r²SCAN gives CaCuAl3 (I4mm) a free-carrier plasma energy without interband screening of 5.99 eV, a minimum principal-axis bare plasma energy ħω_p,min of 5.94 eV, a lowest plasmon energy of 13.31 eV, an α_s (opaque sample) of 38 %, a visible light transmittance of a 10 nm film of 22 % and a width of the hyperbolic frequency range of 0.00 eV.
r²SCAN predicts that Y2Ir3PdSi4 (P-4m2) has an absorption cross section per unit volume of a small sphere in water from 400 to 700 nm of 23 μm²/μm³ and an absorption cross section per unit volume of a small sphere in water from 700 to 1350 nm of 5.3 μm²/μm³.
r2SCAN+U predicts that Ba2CrO3Cl (P4/nmm) has a theoretical energy band gap of 1.90 eV.
r²SCAN predicts that Ba5Al5Pb (P-6m2) has an average volume per atom of 32.8 A^3/atom.
r²SCAN predicts that NbMnPt6 (P4/mmm) has an ε_2 at 3 eV excluding the intraband (Drude) term of 25 and an ε_2 at 5 eV excluding the intraband (Drude) term of 7.2.
r2SCAN+rVV10 predicts that Fr2NiP2 (Cmcm) has an electron band mass of 0.67 m0.
r²SCAN gives Tl2Re3S6 (C2/c) a ΔE(VB1–VB2) of 0.18 eV.
r2SCAN+rVV10 gives RbCaZnI5 (C2/c) a ΔE_f of -1.35 eV per atom.
r2SCAN+U predicts that Tl2CdVF6 (Fm-3m) has a magnetic moment at the V site of 2.27 μB.
r²SCAN gives Fe2Si (Pnma) a nearest-neighbour Fe–Si distance of 2.35 Å and a Fe–Fe nearest-neighbor distance of 2.44 Å.
r²SCAN gives Rb2KRuO4 (C2) a per-atom electron population of the occupied Rb(4p) states of 5.9, a centroid of the occupied Rb 4p PDOS (E_VBM = 0) of -11.84 eV, a per-atom electron population of the occupied K(3p) states of 5.9, a centroid of the occupied K 3p PDOS (E_VBM = 0) of -14.23 eV, a per-atom electron population of the occupied Ru(4d) states of 5.7 and a centroid of the occupied Ru 4d PDOS (E_VBM = 0) of -4.85 eV.
r²SCAN gives Mg3AgAu5 (P63/mcm) a per-atom electron population of the occupied Ag(4d) states of 9.9, an Ag 4d-band center vs. E_F (occupied states) of -4.86 eV, a per-atom electron population of the occupied Au(5d) states of 9.8 and an Au 5d-band center vs. E_F (occupied states) of -4.80 eV.
r²SCAN predicts that Ba2Ir3As4 (Fmmm) has a free-carrier plasma energy without interband screening of 1.73 eV, a minimum principal-axis bare plasma energy ħω_p,min of 1.41 eV, a lowest plasmon energy of 11.12 eV, an α_s (opaque sample) of 61 %, a visible light transmittance of a 10 nm film of 27 % and a width of the hyperbolic frequency range of 0.02 eV.
r2SCAN+rVV10 gives Rb2Tm2NpS6 (C2/m) an average volume per atom of 28.6 A^3/atom.
r2SCAN+rVV10 predicts that Rb2Li2ThTe4 (C2/m) has a b-axis electron effective mass of 0.42 m0 and a c-axis electron effective mass of 0.55 m0.
r2SCAN+U+rVV10 gives CsTi(C2O4)2·5H2O (P21/m) an in-plane electron mass of 3.1 m0, an electron effective mass for density of states calculations of 4.4 m0, an effective density of states in the conduction band at 300 K of 2.3e+20 cm^-3, an energy distance to the next-lowest conduction band with the same spin orientation of 0.06 eV, a separation between the spin-up and spin-down conduction band minima of 0.14 eV and an in-plane hole effective mass of 49 m0.